First-principles data

A gain peak (mostly the antisymmetric C-H stretch of CH3 bonded to O) in the infrared difference spectrum (after less before, reacting groups only, field normal to the surface, 20 cm-1 line width) of the step O-Hf(OMe)3* → O-HfH(OMe)2* + H2C=O (earlier: Hf(OMe)4 monomer binds at O-H and loses OMe as MeOH) on α-cristobalite SiO2(101) with 4.9 single silanols per nm² (1.6 nm² cell) was studied in r2SCAN+rVV10 (remark: not checked against measurements; the product may have lower forms), where its increase in infrared intensity per cell (equivalent single line of the same height) equals 6.8 km/mol.